Q: What does GGA-PBEsol give for Al5Ga3Sb4As4 (space group Cm) (remark: doubtful: the gap is so narrow that the bands may be crossed or inverted)?
A: The computed band gap is 0.11 eV.

Q: What does r²SCAN give for a neutral Ir-on-Ni antisite (next to 4 Co, 4 Ir and 4 Ni) in MoIrCo3Ni3 (space group P-4m2) (32-atom cell)?
A: The mean outward shift of the defect site's first shell of neighbours is 0.028 Å and the largest shift of a host atom is 0.045 Å.

Task: estimate the GGA-PBEsol result for the (101) surface plane of CuHf5Zn4 (space group P4/mmm, No. 123) (thickness t = 9.5 Å).
Answer: work function 4.09 eV

Task: estimate the PET-OMat-S (machine-learned potential) result for AuHfNi2Zr (space group Cmmm, No. 65).
Answer: transverse speed of sound in a polycrystal 2.218 km/s and elastic Debye temperature 292.0 K

Q: What does r²SCAN give for a substitutional Zr impurity at the Y site (Zr_Y) in Al2N4ScY (space group R3m, No. 160) (1/4 substitution)?
A: The substitution energy is -0.62 eV.

Task: estimate the GGA-PBEsol result for Au2CuSn3 (space group Cmcm, No. 63).
Answer: energy of formation -0.14 eV/atom

Q: What does TM give for a substitutional Pb impurity at the Ga site (Pb_Ga) in Co2GaZr5 (space group I4/mcm, No. 140) (1/4 substitution)?
A: The density of states within about 0.4 eV of the Fermi level is 1.161 states/eV per atom.

Task: estimate the SevenNet-l3i5+D3(BJ) (machine-learned potential) result for a neutral Ga vacancy (site 5 of 8) in Ga8P7As (space group P1) (32-atom cell, from the pure elements).
Answer: defect formation energy 3.05 eV

Q: What does HSE give for AgCdS4TlZn (space group I-4, No. 82)?
A: The volume is 24.1 Å³/atom.

Task: estimate the GGA-PBEsol result for AgAlCd2S4 (space group I-42m, No. 121).
Answer: volume 22.7 Å³/atom

Task: estimate the GGA-PBEsol result for a substitutional Al impurity at the Pb site (Al_Pb) (site 2 of 3) in ordered PbHf0.75Ti0.25O3 (space group Pm, No. 6) (Al doping level: 12.5%) (remark: doubtful: the moment doesn't fit the electron count, so bands are partly filled on this k-mesh).
Answer: net spin moment of the cell 0.787 μB and largest spin moment on one atom 0.271 μB

Q: What does r2SCAN+D3(BJ) give for BPt2 (space group P63/mmc, No. 194)?
A: The density of states within about 0.4 eV of the Fermi level is 0.464 states/eV per atom.

Q: What does HSE06+D3(BJ) give for a substitutional Ta impurity at the Hf site (Ta_Hf) in HfTe6TiZr (space group P3m1, No. 156) (1/4 substitution)?
A: The density of states within about 0.4 eV of the Fermi level is 0.282 states/eV per atom.

Task: estimate the DFT-LDA result for Al substituting for Ge (next to 4 Cu and 4 V) in ZrVCu2Ge4 (space group P4mm) (1 in 16).
Answer: density of states within about 0.4 eV of the Fermi level 0.374 states/eV per atom

Task: estimate the r²SCAN result for a neutral Sr vacancy in SrTiPt2Al (space group I-4m2) (25-atom cell).
Answer: mean outward shift of the defect site's first shell of neighbours -0.010 Å and largest shift of a host atom 0.073 Å

Task: estimate the HSE result for the (010) surface of Fe2P2O7 (space group C2/m) (4.0 Å film).
Answer: computed band gap 3.51 eV

Task: estimate the r²SCAN result for a substitutional Nb impurity at the Mo site (Nb_Mo) in Mo2O10TiV (space group P4, No. 75) (1/4 substitution).
Answer: computed widest gap near the Fermi level 1.260 eV and computed gap between filled and empty levels 0.000 eV

Task: estimate the HSE result for neutral Pd on the Ge site (Pd_Ge) (4-fold site) in AuBa2Ge3Pd4 (space group P-4m2, No. 115) (vs. pure elements, 30 atoms/cell) (remark: doubtful: it includes the strain energy of another functional's geometry).
Answer: defect formation energy -0.45 eV

Task: estimate the PET-OMat-S (machine-learned potential) result for a neutral vacancy on the Se sublattice (V_Se) in a sheet of ordered LaSe0.5S0.5Te2 (vs. pure elements, 32 atoms/cell).
Answer: defect formation energy 3.00 eV

Q: What does PET-OMat-S (machine-learned potential) give for Ag3Au5Ca2In4Mg2 (space group Cm, No. 8) (remark: doubtful)?
A: The energy of mixing from CaMgAu4In2 and CaMgAg4In2 in the R-3m structure is -19.11 meV/atom.

Q: What does vdW-DF2 give for a neutral vacancy on the Ni sublattice (V_Ni) in Ni2Si3Ti3 (space group Cmcm, No. 63) (vs. pure elements, 48 atoms/cell) (remark: doubtful: it includes the strain energy of another functional's geometry)?
A: The defect formation energy is 1.07 eV.

Task: estimate the HSE12s result for the (100) surface plane of GeYZr (space group P4/nmm, No. 129) (thickness t = 16.5 Å).
Answer: density of states within about 0.2 eV of the Fermi level 0.739 states/eV per atom

Task: estimate the GGA-PBEsol result for the (001) surface plane of Ge2Si5 (space group C2/m, No. 12) (slab thickness 17.6 Å, H-passivated).
Answer: surface energy relative to the bulk and H2 molecules 0.205 J/m²

Task: estimate the HSE result for Br3CsIn (space group Fm-3m, No. 225).
Answer: energy of formation -1.39 eV/atom